Compound, Symmetry, Functional, Single-crystal elastic constant C44 [GPa], Poisson's ratio (Hill), "Speed of sound (longitudinal, polycrystalline) [km s⁻¹]", Polycrystalline transverse sound velocity [km s⁻¹], ΘD (elastic) [K]
rhombohedral CeCl₆CsK₂, R3, MACE-MPA-0 (machine-learned potential), 3.33, 0.370, 2.478, 1.125, 111.6